First-principles data

According to r2SCAN ΔSCF, an O atom (neighbours Ga at 1.83 Å (which has 4 O), Zn at 1.97 Å (4 O), Zn at 2.04 Å (4 O), In at 2.41 Å (5 O); 2.52 Å from the defect) at interstitial H (charge -1; as H on metal; nearest metals In at 1.9 Å, Zn at 2.1 Å, Ga at 2.1 Å, Zn at 2.3 Å and In at 3.1 Å) in amorphous InGaZnO4 (remark: not checked against measurements; a learned potential made the glass; usually not the lowest form at this charge; without the cell's charged background, about 0.2 eV higher per unit of positive charge) has a ΔEB(O 1s) with respect to the pristine-film O average of 0.14 eV.